* rhombohedral Ba2BiO6Os (R-3, no. 148): DFT (PBEsol) (remark: not the ground state; doubtful: the gap is so narrow that the bands may be inverted) mean electron mass 0.48 electron masses